Calculated properties

CoFe, (110)-oriented film, thickness ~8 Å, Al replacing the outermost Fe atoms
functional: DFT (PBEsol)
mean distance to the nearest neighbour: 2.370 Å
height between the outermost atoms: 6.120 Å
distance from a replaced site to the nearest atom of the rest of the film: 2.436 Å

MoSi6W2 (space group C222, No. 21)
functional: DFT (PBE)
energy of formation: -0.34 eV/atom